Computed values

- Y3CoTe (P21/m): DFT-r2SCAN lattice constant a 8.148 Å, lattice constant b 3.901 Å, lattice constant c 8.513 Å, density 5.785 g/cm³, mean distance to the nearest neighbour 2.858 Å, β of the conventional cell 105.9 °
- MgCd4S5 (R3m): DFT (LDA) calculated smallest direct gap 1.242 eV
- HfZr3S8 (P2/m), ultrathin sheet, 2 layers thick: HSE03 electron affinity 5.2 eV
- RhAgTe4 (P2/m), Cu substituting for Ag, 1 in 4: DFT-HSE06 (remark: doubtful: it includes the strain energy of another functional's geometry) substitution energy -0.2 eV
- SrCoSi (P4/nmm): MN15-L density of states within about 0.4 eV of the Fermi level 0.596 states/eV per atom
- La2NiSb (Pnma), (010) surface plane, t_film = 11.2 Å: r²SCAN+rVV10 density of states within about 0.2 eV of the Fermi level 0.795 states/eV per atom
- 9R-BaRuO3, Ca atom occupying a Ba lattice site (Ca_{Ba}) (site 2 of 2), 1/6 substitution: SOGGA (remark: doubtful: it includes the strain energy of another functional's geometry) substitution energy 0.9 eV
- Hf3Zn2 (P4/mmm): WC density of states within about 0.2 eV of the Fermi level 0.609 states/eV per atom